| crystal | symmetry | expt. | theory | result |
|---|---|---|---|---|
| Tl₂HgGeSe₄ | No. 121 | density = 7.716 g/cm³ (tetragonal, calculated from X-ray cell) | r²SCAN+rVV10 | mass density 7.66 g/cm^3; formation energy ΔEcp relative to the most competing phases -14 meV per atom; energy of cohesion 2.94 eV per atom |
| kawazulite (Bi₂Te₂Se) | - | density = 8.08 g/cm³ (kawazulite, calculated from X-ray cell) | r²SCAN+D3 | mass density 7.56 g/cm^3; formation energy ΔEcp relative to the most competing phases -12 meV per atom |